Stillinger-Weber (force field) gives ordered ZnS₀.₈Te₀.₂ (space group I-4m2) a V/N of 21.7 Å^3/atom.